Computed values

| compound | space group | method | volume by a learned potential, on a structure that it relaxed and DFT didn't [Å³ per atom] | formation energy by a learned potential, on a structure that it relaxed and DFT didn't [eV per atom] | energy above rivals by a learned potential, on a structure that it relaxed and DFT didn't [meV per atom] |
|---|---|---|---|---|---|
| Sm₃Sc₃Pd₂Au | #189 | a learned potential, on a structure that the potential relaxed and DFT didn't | 23.46 | -0.593 | 40 |
| LaY₂Al₄ | #71 | a learned potential, on a structure that the potential relaxed and DFT didn't | 24.11 | -0.489 | 21 |